First-principles data

We ran DFT (PBEsol) on the band of the rock of CH3 bonded to N (mixed with the antisymmetric N-C stretch of CH3 bonded to N; the 2nd highest in wavenumber of 3 such; 8 modes per cell) at the reacting site after the step Zn-O-H* + Hf(NMe2)4 → Zn-O-Hf(NMe2)3* + HNMe2 (earlier: ZnMe2 binds at O-H and loses Me as CH4, then H2O replaces the grafted group's Me with OH, releasing CH4) on α-cristobalite SiO2(101) with 4.9 single silanols per nm² (1.6 nm² cell) (remark: such values missed their lab check in r2SCAN+rVV10; the product may have lower forms) and found that its harmonic wavenumber (intensity-weighted mean) is 1079 cm-1.

We ran r²SCAN+rVV10 on a gain peak (mostly the antisymmetric C-H stretch of CH3 bonded to N; the lower in wavenumber of 2 such) in the infrared difference spectrum (after less before, reacting groups only, field normal to the surface, 20 cm-1 line width) of the step Ti(NMe2)4 → Ti(NMe2)3* + NMe2* on bare ruthenium (0001) substrate (1.0 nm² cell) (remark: such values missed their lab check in r2SCAN+rVV10; the product may have lower forms) and found that its harmonic wavenumber is 2964 cm-1.

We ran rev-vdW-DF2 on the band of the N-H stretch of weakly hydrogen-bonded NH bonded to Ru and Si (one mode per cell) at the reacting site after the step N-H* + Ru(EtCp)(dmpd) → N-Ru(EtCp)* + Hdmpd (dmpd = 2,4-dimethylpentadienyl) on β-Si₃N₄(0001) with 6.0 NH₂/nm² and 6.0 NH/nm² (1.5 nm² cell) (remark: such values missed their lab check in r2SCAN+rVV10; the product may have lower forms) and found that its harmonic wavenumber is 3415 cm-1.